Simulation summary

compound; symmetry; functional; result
hexagonal SrPt3Bi3; P63/m; r²SCAN+rVV10; "mean Bader basin volume V_Bader of Sr 18.0 Å3; mean Bader basin volume V_Bader of Pt 24.8 Å3; mean Bader basin volume V_Bader of Bi 28.2 Å3"
Zr8CO3; C2/m; DFT (r2SCAN); "mean Bader basin volume V_Bader of Zr 18.4 Å3; mean Bader basin volume V_Bader of C 14.3 Å3; mean Bader basin volume V_Bader of O 11.2 Å3"